CdS (P6$_3$mc), +1.5% strain along the [0001] axis, no transverse cell relaxation
functional: GGA-PBEsol
mean nearest-neighbour distance: 2.530 Å
shortest S–neighbor distance in the first coordination shell: 2.529 Å
longest S–X distance (X = first-shell neighbor): 2.536 Å

HfSiO$_4$ (P2), -2.25% strain along the [010] axis, no transverse cell relaxation
functional: r²SCAN
mean nearest-neighbour distance: 1.694 Å
shortest Si–neighbor distance in the first coordination shell: 1.606 Å
longest Si–X distance (X = first-shell neighbor): 1.621 Å